DFT results

## K3Al3Sb4 in Pnna
r2SCAN results
volume per atom: 34.0 Å^3/atom

## vaterite-type YBO3 in C2/c, H_{i} defect
r2SCAN, against HSE06's band edges results
donor ionisation energy (EC − ED): 3.06 eV
acceptor level position above Ev: 4.13 eV
min(ET − EV, EC − ET) for the deepest defect level: 3.06 eV
formation energy of H_i⁺ at the VBM relative to H2 gas: -1.82 eV

## Na2La2Ti2GeO10 in I4/mmm
r2SCAN results
modulus of rigidity: 68 GPa
modulus of elasticity in tension: 176 GPa

## LiNH2 in P-42_1m
G0W0@r2SCAN results
theoretical G₀W₀ quasiparticle band gap: 6.57 eV

## Rh2As in Fm-3m
B3LYP results
theoretical bandgap energy: 0.00 eV

## MgIn4Al2SiP8 in P2
HSE06 results
theoretical minimum direct band gap: 2.01 eV
theoretical band gap in the presence of spin-orbit coupling: 2.00 eV

## CoSi4 in I4/mmm
r2SCAN results
minimum anti-site pair energy: 2.99 eV

## ZrNbNi6 in Cmmm, (101) surface plane, non-spin-polarized
PBEsol results
surface formation energy: 2.30 J/m^2

## Pt2InGaAl in P3m1
r2SCAN+rVV10 results
bulk modulus B: 156 GPa

## Nd3CuO6 in C2/m
HSE06 results
remark: 4f levels left out
theoretical minimum direct band gap: 2.40 eV

## MoC in P42mc
r2SCAN results
net spin moment: 0.00 μB/atom

## Cs3SnPo3 in C2/m
r2SCAN+rVV10 results
net spin moment: 0.00 μB/atom

## La6(NH2)2As5 in C2/m
r2SCAN+D4 results
net spin moment: 0.00 μB/atom

## Tc3P in I-4
r2SCAN results
volumetric mass density: 10.01 g/cc
energy above the lowest-energy combination of other phases: -20 meV per atom
E_coh: 5.91 eV per atom
DOS(EF): 0.92 per eV per atom

## Ag8PbMg16CdGa6S32 in P222
r2SCANh results
theoretical band gap in the presence of spin-orbit coupling: 1.57 eV
volumetric mass density: 3.47 g/cc
energy above the lowest-energy combination of other phases: 34 meV per atom

## LiAg4F5 in I4, (101) surface plane
r2SCAN results
remark: may be polar
surface formation energy: 0.54 J/m^2

## ReCoB4 in Pmma
PBEsol results
bulk modulus B: 312 GPa

## In3SbAsP in Cm
r2SCAN+rVV10 results
net spin moment: 0.00 μB/atom

## MnFe4Ga in P-1, (100) surface
r2SCAN results
workfunction: 4.60 eV

## RbGa3O5 in Pmma, (100) surface
r2SCAN results
surface formation energy: 1.19 J/m^2

## Ti2FeCo3GaGe in R3m
r2SCAN results
modulus of rigidity: 110 GPa
modulus of elasticity in tension: 274 GPa

## PbLu2S4 in Pnma
r2SCAN+rVV10 results
formation energy: -1.88 eV per atom

## Mg2Hg8SeS9 in P-4
r2SCAN+rVV10 results
hydrogenic donor binding energy: 3.5 meV
effective Bohr radius of a hydrogenic donor: 119.4 Å
static dielectric constant for point-charge screening: 17.4

## CaSnF6 in P4_2/m
rev-vdW-DF2 results
volumetric mass density: 4.20 g/cc
energy above the lowest-energy combination of other phases: 13 meV per atom

## SrCo2O4 in Pmmn
HSE06 results
formation energy: -1.83 eV per atom

## PrMgNi4 in F-43m
r2SCAN results
volumetric mass density: 7.56 g/cc
energy above the lowest-energy combination of other phases: -28 meV per atom
DOS(EF): 0.56 per eV per atom

## K3BiO in P2_1/m
HSE06 results
theoretical minimum direct band gap: 1.28 eV

## NbCu3Po4 in P-43m
r2SCANh results
volume per atom: 28.5 Å^3/atom

## SrIn2P2 in R-3m
HSE06+D3 results
net spin moment: 0.00 μB/atom

## Sc5Hf6N12 in C2/m, (001) surface plane, slab: large
r2SCAN results
DFT-r2SCAN adsorption energy of atomic hydrogen: 0.15 eV

## Ba4Cu3O7 in P42/mmc
r2SCAN+U results
bulk modulus B: 87 GPa

## NaTi7V7O24(SO4) in P1
r2SCAN+U results
modulus of rigidity: 43 GPa
modulus of elasticity in tension: 115 GPa